{"compound": "Hf3ZrTiSe10", "system": "ultrathin sheet", "method": "DFT (r2SCAN)", "ionization energy [eV]": 5.8}
{"compound": "CaF2", "space_group": "Fm-3m", "system": "(311) surface, 16.3 Å film", "method": "HISS", "ionization energy [eV]": 9.7, "experiment": "CaF2 (Fm-3m): ionisation energy 11.96 eV (printed as work function, counted from valence band top)"}
{"compound": "B4PAsSb2", "space_group": "R3m, rhombohedral", "system": "(11-20) surface, slab thickness = 3.5 Å", "method": "vdW-DF2", "ionization energy [eV]": 5.6}
{"compound": "CaBi2O4", "space_group": "C2/m", "system": "(010) surface, 8.8 Å film", "method": "SOGGA", "ionization energy [eV]": 4.8}
{"compound": "tysonite-type BiF3", "system": "(0001) surface, slab thickness = 3.6 Å", "method": "DFT (LDA)", "ionization energy [eV]": 8.7}
{"compound": "Ga4NPAs2", "space_group": "I-42m", "system": "(100) surface, 13.3 Å film", "method": "DFT (r2SCAN)", "ionization energy [eV]": 4.7}
{"compound": "ScSbSeTe2", "space_group": "C2/m, monoclinic", "system": "ultrathin sheet, 2-layer stack", "method": "r2SCAN+D3(BJ)+SOC", "ionization energy [eV]": 5.3}
{"compound": "ordered Cd0.8Hg0.2Se", "space_group": "R3m, rhombohedral", "system": "(11-20) surface, slab thickness = 4.3 Å", "method": "MGGAC", "ionization energy [eV]": 6.2}